First-principles data

Sc2ZrCo3 (P4/mmm)
functional: r2SCAN+rVV10
magnetic moment: 0.23 Bohr magnetons per atom

tetragonal La2FeAlO6 (I4/m, no. 87), (001) in-plane biaxial strain of +3%, no out-of-plane cell relaxation
functional: DFT (PBEsol)
remark: not the ground state; doubtful: two programs disagree under PBEsol
magnetic moment: 0.50 Bohr magnetons per atom

tetragonal CoPt (P4/nmm, no. 129), same cell size and shape as RuPt
functional: MS-PBEl
magnetic moment: 1.12 Bohr magnetons per atom
measured: unstrained CoPt (tetragonal, P4/mmm): saturation moment per atom 1.18 μB (low temperature)

monoclinic Fe2CoB2 (P2/m, no. 10)
functional: DFT-LDA
magnetic moment: 0.87 Bohr magnetons per atom

tetragonal MnIr4 (I4/m, no. 87)
functional: DFT (PBEsol)
remark: not the ground state
magnetic moment: 0.37 Bohr magnetons per atom

monoclinic Fe5Rh (C2/m, no. 12)
functional: r2SCAN+rVV10
magnetic moment: 2.46 Bohr magnetons per atom

hexagonal W2Ti3C5 (P-6m2, no. 187)
functional: HSE06 hybrid DFT
magnetic moment: 0.05 Bohr magnetons per atom

Ti2PtAu (P4/mmm), on the lattice of Ti2PtPd
functional: LDA (VWN)
magnetic moment: 0.00 Bohr magnetons per atom

monoclinic YFeOSe2 (C2/m, no. 12)
functional: PBEsol+SOC
magnetic moment: 0.25 Bohr magnetons per atom

cubic ZrFe2Ga (Fm-3m, no. 225), same cell size and shape as TiFe2Ga
functional: DFT (PBEsol)
magnetic moment: 0.17 Bohr magnetons per atom

Hf2RuTiO8 (Cmmm)
functional: N12
magnetic moment: 0.17 Bohr magnetons per atom

tetragonal FeO2 (P4_2nm, no. 102), +1.6% [100] uniaxial strain
functional: HSE06 hybrid DFT
magnetic moment: 0.00 Bohr magnetons per atom

hexagonal MnIn (P6/mmm, no. 191), +1% [11-20] uniaxial strain
functional: DFT-LDA
magnetic moment: 1.54 Bohr magnetons per atom

orthorhombic ZrVN2 (Pmma, no. 51)
functional: r2SCAN+D3(BJ)
magnetic moment: 0.30 Bohr magnetons per atom

ZrCoNiSi2 (I-4m2), +2% uniaxial strain along [001], other dimensions held
functional: DFT (PBEsol)
magnetic moment: 0.10 Bohr magnetons per atom

MgCo3Mn6O16 (P3m1)
functional: r2SCAN meta-GGA
remark: not the ground state
magnetic moment: 1.04 Bohr magnetons per atom

orthorhombic MnO (Cmc2_1, no. 36)
functional: HSEsol
remark: doubtful: it relaxed to a cell whose proportions differ from the given one's by over 8%
magnetic moment: 0.00 Bohr magnetons per atom

antiperovskite Co4N
functional: r2SCAN+SOC
magnetic moment: 1.35 Bohr magnetons per atom

Heusler MnCo2Sn, sheared by +3.38% between the [110] and [001] axes
functional: HSE12s
magnetic moment: 2.04 Bohr magnetons per atom
measured: unstrained MnCo2Sn (Fm-3m): saturation moment per atom 1.27 μB

hexagonal Co4PtNi (P6/mmm, no. 191), under 12 GPa
functional: r2SCAN+SOC
magnetic moment: 1.47 Bohr magnetons per atom

trigonal HfV2SSe5 (P3m1, no. 156)
functional: r2SCAN+D3(BJ)
magnetic moment: 0.23 Bohr magnetons per atom

monoclinic NiTa2S2O4 (Cm, no. 8)
functional: DFT (PBEsol)
magnetic moment: 0.10 Bohr magnetons per atom

hexagonal CoBi (P6_3/mmc, no. 194), same cell size and shape as CoSb
functional: DFT-LDA
magnetic moment: 0.00 Bohr magnetons per atom

tetragonal ZrTiCo6Al4 (I4/mmm, no. 139)
functional: PBEsol+SOC
magnetic moment: 0.17 Bohr magnetons per atom